H abstraction from the hfac ligand, Ir(hfac)(CO)₂* → Ir(CF₃C(O)CC(CF₃)O)(CO)₂* + H*, on NH-covered Ir(211) (7.7 nm⁻²), 1.82 nm² cell, hfac: hexafluoroacetylacetonate by rev-vdW-DF2 (remark: the barrier may be far too high, as the path may not begin at the reactant's lowest pose) → d(C–H) at the transition state for the bond being cleaved 1.44 Å, rigid-slab imaginary frequency at the first-order saddle point, given as a positive number 1010 1/cm, net Bader charge of the adsorbate at the transition state -1.21 e, ΔE_ZPE‡ for the forward reaction -0.24 eV
reaction Mo((CH3)3CN)2(N(CH3)2)2* → Mo((CH3)3CN)2(CH3NCH2)(N(CH3)2)* + H* on Mo(321) precovered with 3.0 N(CH3)2 per nm², surface cell area 1.67 nm² by rev-vdW-DF2 (remark: further bonds break past the saddle) → d(C–H) at the transition state for the bond being cleaved 1.48 Å, rigid-slab imaginary frequency at the first-order saddle point, given as a positive number 977 1/cm, net Bader charge of the adsorbate at the transition state -2.08 e, ΔE_ZPE‡ for the forward reaction -0.19 eV
HCOOH(ads) → COOH(ads) + H(ads) on Ru(101̄5) with 0.6 nm⁻² of preadsorbed para-cymene, 1.69 nm² cell, cymene: p-cymene by rev-vdW-DF2 (remark: the search may have missed a lower arrangement of the layer) → d(C–H) at the transition state for the bond being cleaved 1.19 Å, rigid-slab imaginary frequency at the first-order saddle point, given as a positive number 267 1/cm, net Bader charge of the adsorbate at the transition state -0.48 e, ΔE_ZPE‡ for the forward reaction -0.08 eV
the reaction cyclo[CH2CH2CH2CHCH]* → cyclo[CH2CH2CHCHCH]* + H* on Pt(111) by rev-vdW-DF2 → d(C–H) at the transition state for the bond being cleaved 1.49 Å, rigid-slab imaginary frequency at the first-order saddle point, given as a positive number 791 1/cm, net Bader charge of the adsorbate at the transition state 0.22 e, ΔE_ZPE‡ for the forward reaction -0.13 eV
HCHO(ads) → HCO(ads) + H(ads) on HfSi(210) (Si termination, b < c < a setting) by rev-vdW-DF2 → d(C–H) at the transition state for the bond being cleaved 1.72 Å, rigid-slab imaginary frequency at the first-order saddle point, given as a positive number 907 1/cm, net Bader charge of the adsorbate at the transition state -1.17 e, ΔE_ZPE‡ for the forward reaction -0.16 eV
reaction Rh(C2H4)2(Cp)* → Rh(cyclo[CCHCHCHCH])(C2H4)2* + H* on Rh(211) precovered with 7.3 CO per nm², surface cell area 1.78 nm² by rev-vdW-DF2 → d(C–H) at the transition state for the bond being cleaved 1.64 Å, rigid-slab imaginary frequency at the first-order saddle point, given as a positive number 722 1/cm, net Bader charge of the adsorbate at the transition state 0.14 e, ΔE_ZPE‡ for the forward reaction -0.18 eV
decomposition step of surface-bound cyclic CH₂CH₂CH₂CH₂CH₂ to cyclic CH₂CH₂CH₂CH₂CH plus adsorbed H on Al/Ru-terminated RuAl(110) by rev-vdW-DF2 → d(C–H) at the transition state for the bond being cleaved 1.61 Å, rigid-slab imaginary frequency at the first-order saddle point, given as a positive number 879 1/cm, net Bader charge of the adsorbate at the transition state -0.23 e, ΔE_ZPE‡ for the forward reaction -0.14 eV